DFT results

Calculations on La2Pt4In3 [Cmce] with r2SCAN meta-GGA yield a formation energy of -0.95 eV/atom.
Calculations on Hf4GaC3 [P63/mmc] with r2SCAN meta-GGA yield a states at the Fermi level per eV per atom of its element (Hf 5d) of 0.22, a states at the Fermi level per eV per atom of its element (Ga 4s) of 0.020, a states at the Fermi level per eV per atom of its element (Ga 4p) of 0.15 and a states at the Fermi level per eV per atom of its element (C 2p) of 0.031.
Calculations on Sr5B4TeO14 [P4/mnc] with r2SCAN meta-GGA yield a mean electron effective mass of 0.96 m_e.
With r2SCAN meta-GGA, we obtain for Sr3P14 [P2_1/c] an electron mass (at 12° from a) of 0.56 m_e, an electron mass (at 12° from the normal to the ab plane) of 1.6 m_e and an electron mass (along b) of 2.6 m_e.
With r²SCAN+rVV10, we obtain for C10H8N4S [P3_221] an energy above hull of 264 meV/atom, a cohesive energy of 5.06 eV/atom and a density of 1.52 g/cm³.
With r2SCAN meta-GGA, we obtain for Tb5Si3B [P6_3/mcm] an electrons per atom (filled shells, Tb 5d) of 2.1, a band centre from the Fermi level (filled shells, Tb 5d) of -2.05 eV, an electrons per atom (filled shells, Si 3p) of 3.1, a band centre from the Fermi level (filled shells, Si 3p) of -1.80 eV, an electrons per atom (filled shells, B 2p) of 2.2 and a band centre from the Fermi level (filled shells, B 2p) of -1.24 eV.
With r2SCAN meta-GGA, we obtain for Y6ReO12 [R-3] an effective density of valence states at 300 K of 1.2e+21 per cm³, a distance to the next valence band of its spin of 1.83 eV and a distance to the valence top of the other spin of 1.89 eV.
Calculations on ScNi [Pm-3m] with r2SCAN meta-GGA yield a reflectance (450 nm) of 35 %, a reflectance (550 nm) of 31 %, a reflectance (633 nm) of 39 % and a reflectance (650 nm) of 42 %.
Calculations on Pd2Se3 [C2/m] with r2SCAN meta-GGA yield a plasma frequency of 2.72 eV, a rms Fermi velocity of 4.23 ×10⁵ m/s, a resistivity times mean free path of 30.6 ×10⁻¹⁶ Ω m², a lowest plasma frequency of 2.45 eV, a highest plasma frequency of 3.17 eV and a resistivity times mean free path along best axis of 23.6 ×10⁻¹⁶ Ω m².
Calculations on Hf5MoRu4 [P4/mmm] with r2SCAN meta-GGA yield a plasma frequency of 4.47 eV, a rms Fermi velocity of 5.38 ×10⁵ m/s, a resistivity times mean free path of 14.8 ×10⁻¹⁶ Ω m², a lowest plasma frequency of 3.25 eV, a highest plasma frequency of 4.96 eV and a resistivity times mean free path along best axis of 11.7 ×10⁻¹⁶ Ω m².
Calculations on Ag3TcI2Cl6 [C2/m] with r²SCAN+rVV10 yield a mean Bader charge (Ag) of 0.56 e, a mean Bader charge (Tc) of 1.69 e, a mean Bader charge (I) of -0.18 e and a mean Bader charge (Cl) of -0.50 e.
Calculations on Sr4NiSn8 [Pmm2] with r2SCAN meta-GGA yield a calculated band gap with spin-orbit coupling of 0.00 eV.